Σ3 (111)[1-10] symmetric tilt grain boundary in bcc Mo | DFT (r2SCAN) | smallest distance between two Mo atoms: 2.44 Å